Ti7Al6 (R-3m), neutral point defect v_Ti (15-fold site), 52-atom cell by BEEF-vdW => density of states within about 0.4 eV of the Fermi energy 0.901 states/eV per atom